formula; space group; system; theory; remark; strain energy [meV atom⁻¹]; stress along the uniaxial loading direction (positive for tension) [GPa]
CuZr; Cm; +0.8% uniaxial strain along [100]; EAM (force field); doubtful: it relaxed to a cell whose proportions differ from the given one's by over 8%; 0.492; 1.087